DFT results

Y₂PtGa₂, (010) film, thickness ≈ 8 Å, indices referred to the ordered cell, Ge substituted for the outermost Ga | HSE06 | work function 3.73 eV
TiPtSe₄, In_Ti center in a sheet, 1 out of 6 | HSE06 | work function 5.89 eV